First-principles data

HSE predicts that the F interstitial (F_i) in wurtzite gallium mononitride (charge 0, spin 1/2, about Cs symmetry, nucleus: Ga with 4 N at 1.96 to 1.97 Å, 2.63 Å from the atom with the most spin) (remark: this charge is never the stable one; the isotropic part lacks core polarization) has a principal value of A(⁶⁹Ga) closest to zero of -35.2 MHz, an intermediate-magnitude principal value of the ⁶⁹Ga hyperfine tensor of -37.6 MHz and a largest-magnitude principal value of the ⁶⁹Ga hyperfine tensor of -38.8 MHz.

HSE predicts that a Ga self-interstitial (Ga_i) in zinc-blende gallium monophosphide [F-43m] (charge 0, spin 1/2, about Cs symmetry, nucleus: Ga with 4 P at 2.33 to 2.38 Å, 2.93 Å from the atom with the most spin) (remark: this charge is never the stable one; the state is in doubt; the isotropic part lacks core polarization) has a principal value of A(⁶⁹Ga) closest to zero of 74.0 MHz, an intermediate-magnitude principal value of the ⁶⁹Ga hyperfine tensor of 74.0 MHz and a largest-magnitude principal value of the ⁶⁹Ga hyperfine tensor of 75.6 MHz.

HSE gives P on O's site in β-Ga2O3 [C2/m] (charge +2, spin 1/2, on the O site with 3 Ga at a mean 1.91 Å, about C1 symmetry, nucleus: Ga with 5 O at 1.92 to 2.09 Å and 1 P at 2.38 Å, 2.38 Å from the atom with the most spin) (remark: this charge is never the stable one; the isotropic part lacks core polarization) a principal value of A(⁶⁹Ga) closest to zero of 128 MHz, an intermediate-magnitude principal value of the ⁶⁹Ga hyperfine tensor of 129 MHz and a largest-magnitude principal value of the ⁶⁹Ga hyperfine tensor of 169 MHz.

HSE gives the Si–vacancy complex (SiGa–VZn) in indium gallium zinc oxide [P2/m] (Ga and Zn ordered in rows, charge 0, spin 1/2, about C1 symmetry, nucleus: Ga with 4 O at 1.83 to 1.88 Å, 2.45 Å from the atom with the most spin) (remark: this charge is never the stable one; the isotropic part lacks core polarization) a principal value of A(⁶⁹Ga) closest to zero of -49.3 MHz, an intermediate-magnitude principal value of the ⁶⁹Ga hyperfine tensor of -51.5 MHz and a largest-magnitude principal value of the ⁶⁹Ga hyperfine tensor of -52.7 MHz.

HSE gives a missing Ga atom (VGa) in zinc-blende gallium monoarsenide [F-43m] (charge 0, spin 3/2, about C3v symmetry, nucleus: Ga with 4 As at 2.45 to 2.47 Å, 2.46 Å from the atom with the most spin, mean of 3 alike) (remark: the isotropic part lacks core polarization) a principal value of A(⁶⁹Ga) closest to zero of -9.34 MHz, an intermediate-magnitude principal value of the ⁶⁹Ga hyperfine tensor of -15.2 MHz and a largest-magnitude principal value of the ⁶⁹Ga hyperfine tensor of -16.3 MHz.